{"compound": "Y2ScGe2", "space_group": "P4/mbm", "system": "(100) surface, 10.9 Å film", "method": "vdW-DF3-opt1", "N(E) within ~0.2 eV of E_F [states/eV per atom]": 0.936}
{"compound": "orthorhombic ordered Hf0.5Ti1.5Ga(110) surface", "space_group": "Pmc21", "system": "9.5 Å thick layer", "method": "r2SCAN+SOC", "N(E) within ~0.2 eV of E_F [states/eV per atom]": 1.077}
{"compound": "tetragonal Ti2Cr(101) surface", "space_group": "I4/mmm", "system": "8.7 Å thick layer", "method": "r²SCAN", "N(E) within ~0.2 eV of E_F [states/eV per atom]": 1.501}
{"compound": "Y5CuGa4", "space_group": "P4/mmm", "method": "HISS", "N(E) within ~0.2 eV of E_F [states/eV per atom]": 0.471}
{"compound": "Nb2B3", "space_group": "Cmcm", "system": "(001) surface, 7.8 Å film", "method": "optPBE-vdW", "N(E) within ~0.2 eV of E_F [states/eV per atom]": 0.305}
{"compound": "monoclinic TaSnSe4", "space_group": "C2/m", "system": "nanosheet, thickness 1 layer", "method": "r2SCAN+D3(BJ)", "N(E) within ~0.2 eV of E_F [states/eV per atom]": 0.416}
{"compound": "hexagonal GdGa2(11-20) surface", "space_group": "P6/mmm", "system": "4.2 Å thick layer", "method": "r²SCAN", "N(E) within ~0.2 eV of E_F [states/eV per atom]": 0.871, "spin polarisation of the electronic states near the Fermi level [%]": -1.54, "largest local magnetic moment (spin contribution) [μ_B]": 6.945}
{"compound": "rhombohedral NaZrS2", "space_group": "R-3m", "method": "r2SCAN-L", "N(E) within ~0.2 eV of E_F [states/eV per atom]": 0.435, "average Fermi velocity [10⁵ m/s]": 4.693}
{"compound": "monoclinic SbSe", "space_group": "C2/m", "method": "HSE06+D3(BJ)", "N(E) within ~0.2 eV of E_F [states/eV per atom]": 0.035}
{"compound": "orthorhombic ZrPdIn2(110) surface", "space_group": "Cmcm", "system": "8.1 Å thick layer", "method": "r²SCAN", "N(E) within ~0.2 eV of E_F [states/eV per atom]": 0.496}
{"compound": "tetragonal Mn2NiAl3(110) surface", "space_group": "P4/mmm", "system": "5.9 Å thick layer", "method": "GGA-PBEsol", "N(E) within ~0.2 eV of E_F [states/eV per atom]": 0.786, "largest local magnetic moment (spin contribution) [μ_B]": 2.916}
{"compound": "tetragonal La2ScTe2S2(100) surface", "space_group": "I4/mmm", "system": "9.5 Å thick layer", "method": "GGA-PBEsol", "N(E) within ~0.2 eV of E_F [states/eV per atom]": 0.613}
{"compound": "2H-Ag", "method": "GGA-PBEsol", "N(E) within ~0.2 eV of E_F [states/eV per atom]": 0.288, "average Fermi velocity [10⁵ m/s]": 12.99}
{"compound": "tetragonal YNpSb2", "space_group": "P4/mmm", "method": "GGA-PBEsol", "N(E) within ~0.2 eV of E_F [states/eV per atom]": 2.304, "average Fermi velocity [10⁵ m/s]": 0.867, "spin polarisation of the electronic states near the Fermi level [%]": 93.73, "isotropic shear modulus μ (Hill approximation) [GPa]": 31.95, "Hill Young's modulus E_H [GPa]": 82.63, "C11 [GPa]": 105.2}
{"compound": "cubic LiMgPtSb(110) surface", "space_group": "F-43m", "system": "4.6 Å thick layer", "method": "rMS-RPBEl", "N(E) within ~0.2 eV of E_F [states/eV per atom]": 0.325}
{"compound": "tetragonal MgIn2Ga2(100) surface", "space_group": "P4/mbm", "system": "3.6 Å thick layer", "method": "GGA-PBEsol", "N(E) within ~0.2 eV of E_F [states/eV per atom]": 0.640}
{"compound": "orthorhombic NbPd2", "space_group": "Immm", "method": "HSE03", "N(E) within ~0.2 eV of E_F [states/eV per atom]": 0.513, "average Fermi velocity [10⁵ m/s]": 6.464}
{"compound": "tetragonal ordered RuGe0.2Si0.8", "space_group": "P4/mmm", "method": "AM05", "N(E) within ~0.2 eV of E_F [states/eV per atom]": 0.103}
{"compound": "K2AgVCl6", "space_group": "P-3m1", "method": "PBEsol+SOC", "N(E) within ~0.2 eV of E_F [states/eV per atom]": 0.733, "largest local magnetic moment (spin contribution) [μ_B]": 1.874, "largest magnitude of the atomic orbital moment μ_L [μ_B]": 0.103}
{"compound": "ScZr2Zn6", "system": "(10-10) film, about 13 Å thick ({11-20} on the underlying hexagonal axes), with Mg for the outermost Zn", "method": "BEEF-vdW", "N(E) within ~0.2 eV of E_F [states/eV per atom]": 0.888}
{"compound": "orthorhombic LiCe2O3H", "space_group": "Immm", "method": "PBEsol+SOC", "N(E) within ~0.2 eV of E_F [states/eV per atom]": 1.599, "largest local magnetic moment (spin contribution) [μ_B]": 0.695, "largest magnitude of the atomic orbital moment μ_L [μ_B]": 0.638}
{"compound": "FeCo6Ni2", "system": "thin (001)-oriented layer, roughly 10 angstroms thick, using the ordered phase's crystallographic axes, outermost cobalt atoms replaced by palladium", "method": "r²SCAN", "N(E) within ~0.2 eV of E_F [states/eV per atom]": 0.891, "spin polarisation of the electronic states near the Fermi level [%]": -64.53, "largest local magnetic moment (spin contribution) [μ_B]": 3.019}
{"compound": "tetragonal Mg8Bi", "space_group": "I4/mmm", "method": "r2SCAN+SOC", "N(E) within ~0.2 eV of E_F [states/eV per atom]": 0.388}
{"compound": "rhombohedral Sr2RhGa(11-20) surface", "space_group": "R3m", "system": "4.3 Å thick layer", "method": "r2SCAN+D3(BJ)", "remark": "doubtful", "N(E) within ~0.2 eV of E_F [states/eV per atom]": 0.656}